DFT results

[r2SCAN ΔSCF on r2SCAN+rVV10 geometries] bare Ge(100) slab with p(2×2) dimer buckling, surface Ge atom (bonded to 3 Ge, and to Hf of the adsorbate; 0.3 Å below the adsorbate-free surface's top heavy atom) beside the adsorbed product of the step Hf(NMe2)4 → Hf(NMe2)3* + NMe2*, adsorbed at an areal density of 0.78/nm² (remark: its lab check passed, but had no case like this; a 3p hole stands in for the 3d one; the product may have lower forms): Ge 3d5/2 XPS peak position on a binding-energy scale zeroed at the adsorbate-free surface's vacuum level and calibrated with one measured line = 33.45 eV, Ge 3d5/2 binding energy shift relative to the substrate peak = -0.35 eV, initial-state contribution to the Ge 3d5/2 core-level shift relative to the substrate peak = -0.33 eV, relaxation contribution to the Ge 3d5/2 chemical shift with respect to the substrate peak = -0.02 eV
[r2SCAN ΔSCF on r2SCAN+rVV10 geometries] (100) surface of Si0.5Ge0.5 with each dimer capped by OH at silicon and H at germanium, the groups alternating sides along the row, surface Ge atom (bonded to Si and 3 Ge; 2.7 Å below the surface's top heavy atom; one of 3 alike) (remark: one random arrangement of the alloy; a 3p hole stands in for the 3d one): Ge 3d5/2 core ionization energy (vacuum-level reference, calibrated using one measured peak) = 33.27 eV, Ge 3d5/2 binding energy shift relative to the substrate peak = -0.05 eV, initial-state contribution to the Ge 3d5/2 core-level shift relative to the substrate peak = -0.08 eV, relaxation contribution to the Ge 3d5/2 chemical shift with respect to the substrate peak = 0.03 eV